DFT results

Calculations on Zr2CN (P4/mmm) with PET-MAD-S 1.6 (machine-learned potential) yield a V/N of 12.6 A^3/atom. With PBE+U, we obtain for BaCrSiO5 (C2/c) a V/N of 13.0 A^3/atom.